Computed values

A defect pair of zirconium-site magnesium and the oxygen vacancy (MgZr–VO) in monoclinic zirconium dioxide in P21/c, No. 14 (charge +1, spin 1/2, on the O site with 3 Zr at a mean 2.09 Å, about C1 symmetry) was studied in DD-PBE0 on HSE06 geometries (remark: this charge is never the stable one), where its total magnesium spin population equals 0.00 electrons, its total oxygen spin population equals 1.03 electrons and its total zirconium spin population equals -0.02 electrons.

Na on Mg's site next to a vacancy of Mg in MgO in Fm-3m (charge 0, spin 3/2, about Cs symmetry) was studied in HSE, where its total magnesium spin population equals -0.04 electrons, its total sodium spin population equals 0.00 electrons and its total oxygen spin population equals 3.04 electrons.